First-principles data

Ta2PdS6 (C2/m, #12), 2D sheet, 2-layer slab | WC | E_vac − EF: 5.65 eV